{"formula": "La3InTe2", "sg": "Immm", "xc": "r2SCAN+rVV10", "ρ [g/cc]": 6.34, "energy relative to the most stable decomposition products [meV/atom]": 26, "cohesive energy [eV/atom]": 4.82, "total DOS at the Fermi energy [per eV per atom]": 0.30}
{"formula": "Sr4Ca3PbS8", "sg": "R-3m", "xc": "r2SCAN+rVV10", "ρ [g/cc]": 3.80, "energy relative to the most stable decomposition products [meV/atom]": 22, "cohesive energy [eV/atom]": 4.87}
{"formula": "CaHfN2", "sg": "R-3m", "xc": "r2SCAN", "ρ [g/cc]": 7.88, "energy relative to the most stable decomposition products [meV/atom]": -183, "cohesive energy [eV/atom]": 6.32}
{"formula": "NbO(AsO4)", "sg": "Pnma", "xc": "r2SCAN", "ρ [g/cc]": 3.72, "energy relative to the most stable decomposition products [meV/atom]": 10, "cohesive energy [eV/atom]": 5.46}